Simulation summary

α-GaN, point defect Cu_Ga; r²SCAN with HSE06 band edges (remark: this method missed its lab check); most positive thermodynamically stable charge state: 1 e; lowest charge state that is stable: -2 e
amorphous In-Ga-Zn oxide (In:Ga:Zn = 4:2:3), O atom (bonded to 2 In and 1 Zn; 2.51 Å from the defect) at an O vacancy (charge +2; the missing O was bonded to 2 In and 2 Ga; nearest metals Ga at 2.3 Å, In at 2.3 Å, Ga at 2.6 Å, In at 2.6 Å and In at 3.4 Å); r²SCAN (remark: not checked against measurements; a learned potential made the glass; without the cell's charged background, about 0.2 eV higher per unit of positive charge; with the core hole its sign may differ); initial-state O 1s core-level binding energy shift relative to the O average in the defect-free film: -0.46 eV; initial-state chemical shift of the O 1s XPS binding energy from the same atom's defect-free value: 0.49 eV